When LiRhF4 (No. 65) (+1.2% uniaxial strain along [010]) is calculated with HSE06 hybrid DFT, the volume per atom is 11.6 Å3/atom.